Simulation summary

1. tetragonal Sn2BeMgAs4 (I-4): MACE-MPA-0 (machine-learned potential) formation energy from the elements -0.23 eV per atom
2. monoclinic Cd2Pb4S3Se3 (C2/m), (010) face, 12.4 Å slab: HISS+SOC theoretical smallest direct gap 1.569 eV
3. orthorhombic BiPS (Pnma): DFT-r2SCAN (remark: doubtful: it includes the strain energy of another functional's geometry) formation energy from the elements -0.10 eV per atom
4. tetragonal Ni3CoSc4 (P4/mmm), Ni-site Al (site 2 of 2), substituted fraction x = 1/12: MS-B86bl (remark: doubtful: it includes the strain energy of another functional's geometry) substitutional energy 0.29 eV
5. monoclinic Ga4InAsSb4 (Cm), neutral vacant Ga site (site 2 of 4), relative to the pure elements, supercell of 30 atoms: MACE-MPA-0 (machine-learned potential) defect formation enthalpy ΔHf 1.42 eV
6. Pt3AuZn4 (P4/mmm), (110) surface, 8.1 Å film: DFT-PBEsol D(E) averaged from about 0.2 eV below to about 0.2 eV above EF 0.373 states/eV per atom
7. TiNbCN (I41md), (110) surface, 6.1 Å film: DFT-HSE06 vacuum work function 3.69 eV
8. rhombohedral WSi4C5 (R3m), Si-site Sn (site 4 of 4), substituted fraction x = 1/16: optB88-vdW (remark: doubtful: the cells may differ in a second way, such as a distortion that only some of them made, so their differences needn't come from the stated change) D(E) averaged from about 0.4 eV below to about 0.4 eV above EF 0.233 states/eV per atom
9. SrGeN2 (P21/c), neutral Sr vacancy, 32-atom cell: DFT-r2SCAN total magnetic moment per cell 2 μ_B, maximum atom-resolved spin moment 0.593 μ_B
10. In5GaN4Sb2 (Cm), As substituting for N (site 3 of 4), 8.33% As: DFT-HSE06 D(E) averaged from about 0.4 eV below to about 0.4 eV above EF 0.082 states/eV per atom
11. tetragonal PtRhW (I4mm), (100) face, 4.1 Å slab: DFT-PBEsol D(E) averaged from about 0.2 eV below to about 0.2 eV above EF 1.053 states/eV per atom
12. trigonal Pd6S (P-31c), Pd-site Ni, substituted fraction x = 1/36: PET-OMat-S (machine-learned potential) substitutional energy 0.32 eV
13. tetragonal Ni2PtZr2 (P4/mbm), Pt-site Pd, substituted fraction x = 1/6: DFT (LDA) (remark: doubtful: it includes the strain energy of another functional's geometry) substitutional energy 0.71 eV
14. rhombohedral Sb3As (R-3m): DFT-r2SCAN ρ_calc 6.189 g/cm3, mean nearest-neighbor separation 2.734 Å, lattice constant a 8.431 Å, unit cell dimension c 11.51 Å, average distance d_avg from As to the 6 nearest atoms 3.124 Å
15. tetragonal CdPb2SSe2 (I4mm): DFT (LDA) (remark: doubtful: it includes the strain energy of another functional's geometry) formation energy from the elements -0.50 eV per atom
16. α-YPS (P-1), neutral vacant O site (site 4 of 14), relative to the pure elements, supercell of 44 atoms: DFT-HSE06 defect formation enthalpy ΔHf 5.98 eV
17. A15 Nb3Si, Nb-site Li, substituted fraction x = 1/24: vdW-DF3-opt1 (remark: doubtful: it includes the strain energy of another functional's geometry) substitutional energy 0.82 eV
18. cinnabar mercury(II) telluride, Hg-site vanadium, substituted fraction x = 1/12: DFT-PBEsol (remark: doubtful: the moment doesn't fit the electron count, so bands are partly filled on this k-mesh) total magnetic moment per cell 2.889 μ_B, maximum atom-resolved spin moment 2.376 μ_B
19. cubic Al2RhIr (Fm-3m), (110) face, 10.5 Å slab: MACE-MPA-0 (machine-learned potential) surface energy σ 1.89 J/m^2
20. tetragonal Th2NBiO (I-4m2): DFT-PBEsol formation energy from the elements -2.21 eV per atom
21. tetragonal Cu2Sr2SSeF2 (P4mm), Cu-site Mn, substituted fraction x = 1/8: HISS (remark: doubtful: the cell isn't fully relaxed) theoretical largest energy gap near the Fermi level 1.636 eV, theoretical E_LUMO − E_HOMO 1.005 eV, total magnetic moment per cell 4 μ_B, maximum atom-resolved spin moment 3.763 μ_B
22. monoclinic Sn2Au (C2/c): DFT-r2SCAN theoretical band gap 0.00 eV [measured: Sn2Au (Pbca): band gap = 0 eV (a metal, no gap)]
23. monoclinic titanium digermanide (P21/m): WC theoretical band gap 0.00 eV [measured: TiGe2 (Fddd): band gap = 0 eV (metallic, no gap)]
24. orthorhombic MoTiV2O8 (Cmm2): PET-OMat-S (machine-learned potential) cell volume per atom 10.9 Å³/atom